First-principles data

Task: estimate the r²SCAN result for the Ni-Ag compound NiAg3 (I4/mmm) (remark: doubtful).
Answer: mean atomic volume 15.5 A^3/atom

Q: What does rVV10 give for the indium bismuth selenide InBiSe2 (R3m) (uniaxial strain ε = +1.5% along [1-100])?
A: The mean atomic volume is 30.8 A^3/atom.

Q: What does PBEsol give for the Ba-Ca-Cu-Al compound BaCa2Cu2Al2 (R-3m)?
A: The mean atomic volume is 26.6 A^3/atom.

Q: What does PBEsol give for the Be-Fe compound Be5Fe (F-43m) (magnetic ordering: ferromagnetic)?
A: The mean atomic volume is 8.1 A^3/atom.